{"compound": "AlAs3GaIn", "space_group": "P3m1", "method": "revTPSS", "calculated smallest direct gap [eV]": 0.334}